Calculated properties

Formula	Case	Method	Remark	Unit-cell angle β [deg]	Cell volume normalised by the number of cation sites [Å³]
Al/P co-substituted Hf0.5Zr0.5O2 (monoclinic, P21/c) with cation fractions of 6.25% and 6.25%, respectively	stress-free, one quasi-random Hf14Zr14Al2P2O64 cell	r2SCAN+rVV10	a more distorted form of the stress-free monoclinic phase is lower	100.5	34.55